Calculated properties

compound	case	method	remark	result
interstitial H near the interface of orthorhombic Hf0.5Zr0.5O2(100) on amorphous Al2O3	1.4 Å into the orthorhombic Hf0.5Zr0.5O2 from interface 1, bonded to 1 O + 1 Zr at charge +1, bonded to 2 Hf + 1 Zr at charge -2	DFT-HSE06	one site in one model; this method missed its lab check	CTL (+1/-1) relative to the o-Hf0.5Zr0.5O2 VBM 4.04 eV; (+1/-1) defect level below EC of o-Hf0.5Zr0.5O2 1.52 eV; thermodynamic transition level ε(+1/-1) relative to the valence band maximum of amorphous Al2O3 3.74 eV; (+1/-1) charge transition level below the CBM of amorphous Al2O3 1.70 eV
H-decorated V_O near the interface between the (100) face of orthorhombic Hf0.5Zr0.5O2 and amorphous SiO2	1.8 Å from interface 2, on the orthorhombic Hf0.5Zr0.5O2 side	TASK	one site in one model; the same calculation in HSE06 missed its lab check	CTL (+1/-1) relative to the o-Hf0.5Zr0.5O2 VBM 4.45 eV